DFT results

wurtzite ZnO in P63mc; DFT (r2SCAN); electron-phonon contribution to the band gap temperature coefficient at 300 K (fixed lattice): -0.38 meV/K; constant-volume zero-point band-gap renormalisation: -217 meV; explicit electron-phonon contribution to the Eg shift at 300 K (zero-point plus thermal): -287 meV
tetragonal ordered MgSn0.5Ge0.5P2 in I-4; DFT (r2SCAN); temperature coefficient of the band gap at 300 K: -0.47 meV/K; zero-point motion correction to the bandgap: -96 meV; band gap renormalization at 300 K: -190 meV; change in band gap from 0 to 300 K: -94 meV; average electronic contribution to the dielectric constant: 8.30
orthorhombic ZnGeN2 in Pna21; DFT (r2SCAN); thermal expansion contribution to the band gap temperature coefficient at 300 K: -0.09 meV/K; band gap shift due to zero-point lattice expansion: -46 meV; thermal expansion contribution to the band gap renormalization at 300 K (including zero-point expansion): -59 meV
orthorhombic AgCd2GaS4 in Pmn2_1; DFT (r2SCAN); electron-phonon contribution to the band gap temperature coefficient at 300 K (fixed lattice): -0.33 meV/K; constant-volume zero-point band-gap renormalisation: -93 meV; explicit electron-phonon contribution to the Eg shift at 300 K (zero-point plus thermal): -155 meV
post-perovskite MgO3Si; DFT (r2SCAN); thermal expansion contribution to the band gap temperature coefficient at 300 K: -0.37 meV/K; band gap shift due to zero-point lattice expansion: -148 meV; thermal expansion contribution to the band gap renormalization at 300 K (including zero-point expansion): -207 meV
monoclinic AgCdGaTe3 in Cm; DFT (r2SCAN); thermal expansion contribution to the band gap temperature coefficient at 300 K: -0.05 meV/K; band gap shift due to zero-point lattice expansion: -8 meV; thermal expansion contribution to the band gap renormalization at 300 K (including zero-point expansion): -17 meV
wurtzite-derived CdGeN2; DFT (r2SCAN); electron-phonon contribution to the band gap temperature coefficient at 300 K (fixed lattice): -0.37 meV/K; constant-volume zero-point band-gap renormalisation: -184 meV; explicit electron-phonon contribution to the Eg shift at 300 K (zero-point plus thermal): -250 meV
InGa7As8 in F-43m; DFT (r2SCAN); temperature coefficient of the band gap at 300 K: -0.33 meV/K; zero-point motion correction to the bandgap: -57 meV; band gap renormalization at 300 K: -122 meV; change in band gap from 0 to 300 K: -65 meV; average electronic contribution to the dielectric constant: 12.00
antifluorite Na2Se; DFT (r2SCAN); thermal expansion contribution to the band gap temperature coefficient at 300 K: -0.26 meV/K; band gap shift due to zero-point lattice expansion: -29 meV; thermal expansion contribution to the band gap renormalization at 300 K (including zero-point expansion): -87 meV
monoclinic InNa3O8P2 in C2/m; DFT (r2SCAN); thermal expansion contribution to the band gap temperature coefficient at 300 K: -0.21 meV/K; band gap shift due to zero-point lattice expansion: -53 meV; thermal expansion contribution to the band gap renormalization at 300 K (including zero-point expansion): -93 meV
CaSnO3 in Pnma; DFT (r2SCAN); thermal expansion contribution to the band gap temperature coefficient at 300 K: -0.29 meV/K; band gap shift due to zero-point lattice expansion: -85 meV; thermal expansion contribution to the band gap renormalization at 300 K (including zero-point expansion): -136 meV
geikielite (MgO3Ti) in R-3; DFT (r2SCAN); electron-phonon contribution to the band gap temperature coefficient at 300 K (fixed lattice): -0.65 meV/K; constant-volume zero-point band-gap renormalisation: -794 meV; explicit electron-phonon contribution to the Eg shift at 300 K (zero-point plus thermal): -885 meV
triclinic AlGaMgSeTe3 in P1; DFT (r2SCAN); temperature coefficient of the band gap at 300 K: -0.60 meV/K; zero-point motion correction to the bandgap: -86 meV; band gap renormalization at 300 K: -220 meV; change in band gap from 0 to 300 K: -134 meV; average electronic contribution to the dielectric constant: 6.70
monoclinic F5OSn2 in C2/m; DFT (r2SCAN); thermal expansion contribution to the band gap temperature coefficient at 300 K: 0.09 meV/K; band gap shift due to zero-point lattice expansion: 14 meV; thermal expansion contribution to the band gap renormalization at 300 K (including zero-point expansion): 36 meV
orthorhombic ordered Hg0.25Zn0.75Se in Pmn2_1; DFT (r2SCAN); electron-phonon contribution to the band gap temperature coefficient at 300 K (fixed lattice): -0.19 meV/K; constant-volume zero-point band-gap renormalisation: -49 meV; explicit electron-phonon contribution to the Eg shift at 300 K (zero-point plus thermal): -89 meV
SrCaSb in I4/mmm; DFT (r2SCAN); thermal expansion contribution to the band gap temperature coefficient at 300 K: 0.13 meV/K; band gap shift due to zero-point lattice expansion: 9 meV; thermal expansion contribution to the band gap renormalization at 300 K (including zero-point expansion): 41 meV
orthorhombic Cu2S4SiZn; DFT (r2SCAN); thermal expansion contribution to the band gap temperature coefficient at 300 K: -0.12 meV/K; band gap shift due to zero-point lattice expansion: -31 meV; thermal expansion contribution to the band gap renormalization at 300 K (including zero-point expansion): -49 meV
orthorhombic BaO3Ti in Amm2; DFT (r2SCAN); electron-phonon contribution to the band gap temperature coefficient at 300 K (fixed lattice): -0.20 meV/K; constant-volume zero-point band-gap renormalisation: -414 meV; explicit electron-phonon contribution to the Eg shift at 300 K (zero-point plus thermal): -421 meV
Mg3ZnO4 in Cm; DFT (r2SCAN); temperature coefficient of the band gap at 300 K: -0.63 meV/K; zero-point motion correction to the bandgap: -462 meV; band gap renormalization at 300 K: -566 meV; change in band gap from 0 to 300 K: -104 meV; average electronic contribution to the dielectric constant: 3.10
tetragonal ordered ZnGe0.5Si0.5P2 in I-4; DFT (r2SCAN); electron-phonon contribution to the band gap temperature coefficient at 300 K (fixed lattice): -0.27 meV/K; constant-volume zero-point band-gap renormalisation: -70 meV; explicit electron-phonon contribution to the Eg shift at 300 K (zero-point plus thermal): -120 meV
cubic ordered In0.875Al0.125As in F-43m; DFT (r2SCAN); thermal expansion contribution to the band gap temperature coefficient at 300 K: -0.08 meV/K; band gap shift due to zero-point lattice expansion: -19 meV; thermal expansion contribution to the band gap renormalization at 300 K (including zero-point expansion): -30 meV
cubic ordered Cd0.75Zn0.25Te in P-43m; DFT (r2SCAN); temperature coefficient of the band gap at 300 K: -0.35 meV/K; zero-point motion correction to the bandgap: -46 meV; band gap renormalization at 300 K: -127 meV; change in band gap from 0 to 300 K: -81 meV; average electronic contribution to the dielectric constant: 7.60
orthorhombic FeSi2; DFT (r2SCAN); temperature coefficient of the band gap at 300 K: -0.37 meV/K; zero-point motion correction to the bandgap: -127 meV; band gap renormalization at 300 K: -185 meV; change in band gap from 0 to 300 K: -58 meV; average electronic contribution to the dielectric constant: 21.00 [experiment: electronic permittivity = 27.6 (298 K)]
Sc4C3 in I-43d; DFT (r2SCAN); electron-phonon contribution to the band gap temperature coefficient at 300 K (fixed lattice): -0.03 meV/K; constant-volume zero-point band-gap renormalisation: -48 meV; explicit electron-phonon contribution to the Eg shift at 300 K (zero-point plus thermal): -49 meV